First-principles data

[HISS] ScBi2SbSe6, As on the Se site (site 2 of 6) in a sheet, 1/24 substitution (remark: doubtful): ionization potential = 6.38 eV